| Formula | Symmetry | System | Functional | Surface energy [J/m2] |
|---|---|---|---|---|
| potassium tribromide | R3̄m | (112̄0)-oriented surface, 10.6 Å slab | hybrid DFT (HSE06) | 0.1 |